Within transition-state theory on rev-vdW-DF2//r2SCAN+rVV10, the reaction MeSH → CH3S* + H* (by C-H scission; MeSH = methanethiol) on pristine Ru(0001) (surface cell area 1.01 nm², p = 10 Pa) (remark: this method missed its lab check on sticking probabilities; assumes that the H is carried off; with estimated vibrations) is found to have a log10 of the site-normalized net reaction rate in s⁻¹ at 150 °C, with competing channels neglected of 4.6, a log10 of the site-normalized net reaction rate in s⁻¹ at 250 °C, with competing channels neglected of 4.5, a log10 of the site-normalized net reaction rate in s⁻¹ at 350 °C, with competing channels neglected of 4.5 and a log10 of the site-normalized net reaction rate in s⁻¹ at 450 °C, with competing channels neglected of 4.4.

The reaction MoCl5 → MoCl4* + Cl* at a full inhibitor layer of hexafluoroacetylacetone (enol) (bound by Hhfac → C5HO2F6* + ½ H2; 2.6 per nm²), less one molecule per cell, on pristine Mo(110) (surface cell area 1.54 nm², p = 10 Pa) was studied in transition-state theory on r2SCAN+rVV10 (remark: not checked against measurements; an upper limit; other bonds change too; with estimated vibrations), where its log10 of the site-normalized net reaction rate in s⁻¹ at 250 °C, with competing channels neglected equals 4.1, its log10 of the site-normalized net reaction rate in s⁻¹ at 400 °C, with competing channels neglected equals 4.1 and its log10 of the site-normalized net reaction rate in s⁻¹ at 550 °C, with competing channels neglected equals 4.0.